DFT results

Al3Rh2Ta (P4/mmm, tetragonal)
functional: SCAN
density of states within about 0.2 eV of the Fermi level: 0.326 states/eV per atom

ordered NbS0.75Se1.25 (P3m1, trigonal), uniaxial [1-100] strain of -2.4%
functional: rVV10
calculated band gap: 0.00 eV

GaZn2Zr (Fm-3m, cubic)
functional: DFT-PBEsol
lowest optical phonon at the zone centre (negative if imaginary): 123.9 cm⁻¹

TiGeO4 (Cmmm, orthorhombic)
functional: DFT (LDA)
volume: 9.7 Å³/atom

CdSnSeTe (P3m1)
functional: rVV10
volume: 33.8 Å³/atom

Ni2V3Nb (Fmm2, orthorhombic), in the Ta3NbNi2 lattice
functional: DFT-PBEsol
remark: without LO-TO splitting
highest zone-center phonon frequency: 313 cm-1

Ca4Pd4LiZn (C2/m)
functional: DFT-PBEsol
lowest optical phonon at the zone centre (negative if imaginary): 77.16 cm⁻¹

wurtzite-derived Mg2PN3, biaxial ε∥ = -1%, (100) plane
functional: PET-OMat-S (machine-learned potential)
mean lattice thermal conductivity at 300 K: 22.94 W/(m K)
mean lattice thermal conductivity at 300 K with a single isotope of each element: 23.51 W/(m K)

Ga4Cu2Fe (I4/mmm, tetragonal), -3% (100) biaxial strain, out-of-plane dimension fixed
functional: DFT-PBEsol
density of states within about 0.2 eV of the Fermi level: 0.460 states/eV per atom
energy relative to the unstrained cell: 26.09 meV/atom
mean in-plane stress, positive in tension: -11.00 GPa

Cd2Si2P3As (C2, monoclinic)
functional: DFT (r2SCAN)
lowest optical phonon at the zone centre (negative if imaginary): 63.67 cm⁻¹
mean electronic relative permittivity: 10.01
long-wavelength refractive index (mean over directions): 3.164

Zn4SSe2Te (Pmm2), +1.2% shear strain between [100] and [010]
functional: DFT-PBEsol
energy relative to the unstrained cell: 0.188 meV/atom
shear stress: 0.219 GPa

ordered Mn2In0.5Al0.5 (Cmmm, orthorhombic)
functional: DFT-PBEsol
formation energy: 0.01 eV/atom